Computed values

Calculations on a neutral nitrogen monovacancy in Mo3Co2N (space group P4132, no. 213) (calculated in a cell of 24 atoms) with mTASK yield a DOS near E_F (about ±0.4 eV) of 0.790 states/eV per atom, a spin polarization ratio near the Fermi energy of -33.80 %, a net spin magnetization integrated over the cell of 13.86 Bohr magnetons and a largest local spin magnetic moment μ_spin of 1.975 Bohr magnetons.